crystal	system	method	remark	nuclear quadrupole coupling constant C_Q of ¹⁷O [MHz]
underdense amorphous InGaZnO<sub>4</sub> of density 4.75 g/cm³	O atom (bonded to 2 Ga and 1 Zn; 3.62 Å from the defect) at interstitial H (charge -1; as a hydroxyl; nearest metals Zn at 2.6 Å, Zn at 2.6 Å, In at 2.7 Å, Ga at 2.8 Å and Ga at 3.1 Å)	HSE06 on r2SCAN geometries	such values missed their lab check; a learned potential made the glass; metals trap two of the electrons, and in HSE06 such forms are almost never as stable as charge +1	5.09
am-Ga<sub>2</sub>O<sub>3</sub>	O atom (bonded to 3 Ga at 1.90 to 2.00 Å), pristine, quenched model 1	LAK on r2SCAN geometries	such values missed their lab check; a learned potential made the glass	5.06